We ran PBEsol ΔSCF on r2SCAN+rVV10 geometries on a C atom (bonded to 3 H and Si; one of 3 alike) of intact adsorbed SiHMe3 on clean (010) face of orthorhombic NiSi (Pnma, shortest axis b) (coverage 0.89 per nm²) (remark: its lab check passed, but had no case like this; the thin slab distorts; the surface is metastable, as it has a lower form; the hole is probably overscreened in this small cell) and found that its carbon 1s electron binding energy below the Fermi level after calibration against a single experimental peak is 284.50 eV.

We ran rev-vdW-DF2 on SiF3 adsorbed on the Si-terminated NbSi2(10-12) surface and found that its adsorbate net charge from Bader charge analysis is -0.40 e, its change in work function due to adsorption of one adsorbate per 1.53 nm² is 0.58 eV and its upper end of the adsorbate's harmonic vibrational spectrum is 839 1/cm.

When InP [No. 216] (in uniaxial strain normal to (111), lateral lattice held) is calculated with r2SCAN (remark: not checked against measurements), the ideal strength with lateral strains fixed at zero (first peak in true stress) is 12.0 GPa, the engineering strain at the peak of the tensile stress–strain curve is 15 % and the theoretical strength as a fraction of the constrained modulus is 0.093.

When the reaction Ga (adatom) + Si (top layer) → Ga (top layer) + Si (adatom) (an adatom's exchange into the top layer) on clean silicon (001) 2×1 surface under an equibiaxial in-plane strain of +1.5% (2.44 nm² cell) is calculated with RPBE//r2SCAN+rVV10 (remark: not checked against measurements; a bare dimer is flat rather than buckled in some state; on this stretched face a flat dimer may be lower), the reaction energy ΔE is 0.55 eV and the E_rxn to the product, at the best site located is 0.23 eV.

When WF6 adsorbed on a full inhibitor layer of (dimethylamino)trimethylsilane (bound by SiMe3(NMe2) + H* → SiC3H9* + C2H7N; 2.8 per nm²), less one molecule per cell, on amorphous SiO2 with 4.1 OH per nm² (1.45 nm² cell, gas at 10 Pa) is calculated with transition-state theory on r2SCAN+rVV10 (remark: not checked against measurements; one patch of a glass that a learned potential made; the slab has a lower form; with estimated vibrations), the common logarithm of the fraction of sites occupied by the intact molecule at equilibrium at 400 °C, disregarding reactions is -9.5.

We ran LAK on r2SCAN geometries on an In atom (bonded to 6 O; 2.38 Å from the defect) at interstitial H (charge -1; as a hydroxyl; nearest metals Ga at 2.3 Å, In at 2.4 Å, Zn at 2.7 Å, In at 2.7 Å and Zn at 2.8 Å) in amorphous In-Ga-Zn-O (In:Ga:Zn = 2:1:2) (remark: such values missed their lab check, which had only other elements; a learned potential made the glass; it may ionize in a larger cell; metals trap two of the electrons, and in HSE06 such forms are almost never as stable as charge +1) and found that its nuclear quadrupole interaction constant C_Q(¹¹⁵In) is 235 MHz.

We ran LDA on B1-phase GaN with Mg occupying 4.17% and Nb occupying 2.08% of cation sites (stress-free, one quasi-random Ga45Mg2NbN48 cell) (remark: the same calculation in HSE06 missed its lab check) and found that its theoretical E_gap (counting any defect levels) is 0.59 eV.

We ran RPBE//rev-vdW-DF2 on the reaction ring-C6* → chain-C6* on Co/Si-terminated CoSi(100) (chain-C6: a chain of bare carbon atoms, ring-C6: a ring of bare carbon atoms) (remark: not checked against measurements; the surface itself rearranges) and found that its ΔE of reaction with adsorbates at infinite separation is -1.55 eV.

When O vacancy in amorphous In–Ga–Zn–O with a cation ratio In:Ga:Zn of 1:1:2 (162-atom sample no. 8, Fermi level at the conduction band minimum, against ½O2) is calculated with HSE06 (remark: a learned potential made the glass; not checked against measurements), the formation energy E^f[X^q] of the lowest-energy site, q = +2 is 2.46 eV and the formation energy E^f[X^q] of the lowest-energy site, q = 0 is 2.47 eV.

We ran r2SCAN on Ru diffusing by the vacancy mechanism in TaSi2 [No. 180] (on Ta's site, paired with a vacancy of Ta) (remark: not checked against measurements) and found that its vacancy–solute binding energy, positive for attraction is 0.35 eV.

We ran r2SCAN ΔSCF on a hydroxyl's O at interstitial H (charge -1; with two electrons trapped on metals) in amorphous oxide of In and Ga in the atomic ratio 1:1 (remark: a learned potential made the glass; without the cell's charged background, about 0.2 eV higher per unit of positive charge; some sites may ionize in a larger cell; some sites aren't minima in HSE06; most sites include a lasting rearrangement of the glass; most sites are probably less stable than at charge +1) and found that its O 1s XPS binding energy shift from the oxygen average of the defect-free film, mean of the 3 sites coordinated to 1 In and 2 Ga is 1.17 eV.

When C at the Σ17 (410)[001] symmetric tilt grain boundary in fcc Cu (interstitial, 3.79 solute atoms per nm²) is calculated with r2SCAN, the nearest-neighbor C-Cu distance (shortest) is 1.84 Å, the Bader charge qB of the C impurity is -1.08 e and the Δδn (normal expansion, relative to clean GB) is 0.14 Å.

When the reaction HF* + O* → OH* + F* on Mo(110) is calculated with RPBE//rev-vdW-DF2, the activation barrier from reactants adsorbed at infinite separation is 0.08 eV.

We ran r2SCAN ΔSCF on r2SCAN+rVV10 geometries on an O atom (bonded to C, and to Hf of the surface; one of 2 alike) of intact adsorbed CO2 on hydroxylated monoclinic HfO2(-111), with 2.3 terminal OH and 2.3 bridging OH per nm² (coverage 0.76 per nm²) (remark: not checked against measurements; at best metastable, as a reacted form is lower) and found that its O 1s core-level shift (CLS) from the line of O bound to C in gas-phase CO2 is -4.44 eV, its initial-state component of the O 1s binding energy shift with respect to O bound to C in gaseous CO2 is -1.87 eV and its screening contribution to the O 1s binding energy shift with respect to O bound to C in gaseous CO2 is -2.57 eV.

When substitutional Sb on one Si site 0.6 Å below the Si-terminated C54-TiSi2(111) surface (axes a < b < c, Sb relaxes off the site) is calculated with r2SCAN+rVV10 on rescaled rev-vdW-DF2 geometries (remark: the same calculation in rev-vdW-DF2 missed its lab check on pure metals; the clean surface is partly reconstructed), the substitution energy of Sb for Si (Sb referenced to gas-phase SbH3 minus 3/2 H2, Si to solid Si) is -1.69 eV and the energy change on moving the impurity to this site from an equivalent site 4.4 Å below the surface is -1.53 eV.

We ran RPBE + Boltzmann transport on Al8Mo3 [No. 12] (remark: the same calculation in r2SCAN missed its lab check; it has a gap in HSE06, so may be no metal) and found that its λxx at 295 K from ρλ divided by the phonon-limited resistivity, along a is 18.3 nm, its mean free path λ = ρλ/ρph at 295 K, yy component along b is 16.7 nm, its electron MFP λzz (295 K, ρλ/ρ_phonon) is 21.1 nm, its current-weighted electron mean free path at 295 K, xx, along a is 27.8 nm, its λyy, current-weighted, at 295 K, along b is 26.9 nm and its current-weighted electron mean free path at 295 K, zz is 31.8 nm.

We ran PBEsol + defect scattering theory on a C interstitial defect in Al3Zr [No. 139] (D023 structure) (remark: not checked against measurements) and found that its average residual resistivity per at.% over crystal directions, dilute limit is 12.3 μΩ cm per at.%.

We ran scalar-relativistic CCSD(T) on a neutral P atom interacting with a neutral Os atom in vacuum (lowest electronic state found, classical scattering by the repulsive part of the potential, by centre-of-mass energy) (remark: not checked against measurements) and found that its diffusion cross section at 100 eV is 3.93 Å² and its diffusion cross section at 300 eV is 2.49 Å².

When an ordered monolayer of the thiol C12H26S (R-SH → RS* + H*, R = dodecyl, H* on a surface anion) on pristine (101) face of TiO2 in the anatase structure (5.17 molecules per nm², 2 per cell) is calculated with rev-vdW-DF2 (remark: this kind of calculation missed its lab check; such tilts were far too large; protons moved, so the layer isn't quite the equation's product), the average chain tilt angle with respect to the surface normal is 30.5 degrees.

When the reaction Al* + 3 F* + Hhfac(g) → Al vacancy + AlF2(hfac)(g) + HF(g) at a top Al atom (originally bonded to 3 O and 3 F) on fluorinated α-Al2O3(0001), with 15.3 F per nm² (1.37 nm² cell) is calculated with ωB97M-V//r2SCAN+rVV10 (remark: r2SCAN+rVV10 missed its lab check on which materials etch), the total reaction energy per atom removed is 3.74 eV.

We ran HSE06 on r2SCAN geometries on an In atom (bonded to 6 O at 2.11 to 2.39 Å) in amorphous In-Ga-Zn-O (In:Ga:Zn = 3:2:1) (defect-free, quenched sample 1) (remark: such values missed their lab check, which had only other elements; a learned potential made the glass) and found that its nuclear quadrupole interaction constant C_Q(¹¹⁵In) is 175 MHz.

We ran HISS on missing O atom with S added, near the boundary of amorphous HfO2 on amorphous In2O3 (0.6 Å into the amorphous In2O3 from interface 1) (remark: one site in one model; the glass itself may hold the carrier; the passivant doesn't stay bonded at the defect; includes a wider rearrangement of the stack; the same calculation in HSE06 missed its lab check) and found that its (+4/+2) charge transition level above the VBM of amorphous In2O3 is 2.25 eV.

When an O atom (bonded to 2 Ga and 1 Zn at 1.84 to 1.99 Å) in amorphous In-Ga-Zn-O (In:Ga:Zn = 4:2:3) (defect-free, quenched sample 3) is calculated with r2SCAN with semicore states (remark: such values missed their lab check; a learned potential made the glass), the ¹⁷O quadrupolar coupling constant C_Q is 5.32 MHz.

When In-doped wurtzite AlN with In on 8.33% of cation sites ((0001) film at +1% biaxial strain, one quasi-random Al44In4N48 cell) is calculated with LDA (remark: not checked against measurements), the static relative permittivity εr normal to c at constant strain is 8.55 and the ε∥(0) for E ∥ c at fixed strain is 10.05.

When amorphous Ti38B25N37 with one titanium atom removed (mean over sites) is calculated with PBEsol on r2SCAN geometries (remark: not checked against measurements; a learned potential made the glass; sites were chosen for an easy hop of the host's atom), the formation energy referenced to bulk Ti is 3.56 eV.

We ran RPBE on r2SCAN geometries on Pt diffusing by the vacancy mechanism in WSi2 [No. 139] (on Si's site, paired with a vacancy of Si) (remark: not checked against measurements; activation energies built on it missed their lab check) and found that its activation energy for migration within the (001) plane is 0.53 eV, its upper-bound activation energy for migration in three dimensions is 2.39 eV and its highest saddle-point energy for solute jumps, relative to the most stable solute–vacancy pair is 0.31 eV.

When gaseous SiBr(OMe)3 (name: bromotrimethoxysilane) is calculated with r2SCAN-D4//ωB97X-D3(BJ) (remark: not checked against measurements; the ion is at best metastable), the electron affinity E(optimized neutral) − E(optimized anion) is -0.27 eV and the VDE (anion) is 1.96 eV.

When an In atom (with a share of the trapped electrons; neighbours O at 2.13, 2.15, 2.18 and 2.53 Å; nearest metal In at 2.82 Å; 3.31 Å from the defect) at interstitial H (charge -1; as a hydroxyl; nearest metals In at 2.3 Å, Ga at 2.5 Å, In at 2.5 Å, Ga at 2.8 Å and Zn at 3.0 Å) in amorphous InGaZnO4 cooled from the melt at 3 K/ps is calculated with LAK on r2SCAN geometries (remark: such values missed their lab check, which had only other elements; a learned potential made the glass; metals trap two of the electrons, and in HSE06 such forms are almost never as stable as charge +1), the nuclear quadrupole interaction constant C_Q(¹¹⁵In) is 379 MHz and the asymmetry parameter η of the electric field gradient tensor is 0.43.

We ran r2SCAN on an O atom (of a hydroxyl; neighbours Ga at 1.91 Å (which has 4 O), In at 2.22 Å (6 O), In at 2.27 Å (6 O); H at 0.994 Å; 0.99 Å from the defect) at interstitial H (charge +1; as a hydroxyl; nearest metals Ga at 2.3 Å, In at 2.6 Å, In at 2.8 Å, In at 3.0 Å and In at 3.0 Å) in amorphous oxide of In and Ga in the atomic ratio 3:1 (remark: such values missed their lab check; a learned potential made the glass) and found that its ¹⁷O quadrupolar coupling constant C_Q is -4.89 MHz and its asymmetry parameter η of the electric field gradient tensor is 0.37.

When the reaction [S]* + MoCl5 → Cl* + [S]MoCl4* at a full inhibitor layer of benzenethiol (bound by PhSH → C6H5* + S* + ½ H2; 2.0 per nm²) on bare W(110) (1.48 nm² cell, gas at 10 Pa) is calculated with transition-state theory on rev-vdW-DF2//r2SCAN+rVV10 (remark: not checked against measurements; from a constrained structure, not a true saddle; the product can fall back, so it assumes a further step that takes 1 s; with estimated vibrations), the log10 of the site-normalized net reaction rate in s⁻¹ at 250 °C, with competing channels neglected is 0.5, the log10 of the site-normalized net reaction rate in s⁻¹ at 400 °C, with competing channels neglected is -1.1 and the log10 of the site-normalized net reaction rate in s⁻¹ at 550 °C, with competing channels neglected is -3.6.

When Au2HfAl [No. 225] (r2SCAN structure) is calculated with PBEsol + Boltzmann transport with a constant mean free path (remark: the same calculation in r2SCAN missed its lab check; the lattice has imaginary phonons at 295 K in one or more functionals), the ordinary low-field Hall coefficient RH at 295 K (negative for electrons) is -3.52 ×10⁻¹⁰ m³/C.

When a single Ru adatom on free-standing pristine monolayer 1H-WSe2 under 2% biaxial tensile strain (where it lands) is calculated with r2SCAN+rVV10, the q_Bader(Ru) is 0.20 e, the atomic moment of ruthenium by Hirshfeld analysis is 1.49 μB, the spin moment of the whole cell (N↑ − N↓) is 2 μB, the nearest-neighbor Ru–Se distance is 2.38 Å and the nearest-neighbor Ru–W distance is 2.71 Å.